Simulation summary

MgLaCo2P2 (#164) was studied in r²SCAN, where its volume equals 15.6 Å³/atom.